Simulation summary

At the DFT-PBE level, ScBiAl2O6 (space group R3) (+1.6% uniaxial strain along [0001], other dimensions held) (remark: without LO-TO splitting) shows a highest Γ-point phonon frequency of 680 1/cm.
At the DFT-PBEsol level, Ni4InBi intermetallic (space group F-43m) shows a formation energy of 0.06 eV atom⁻¹.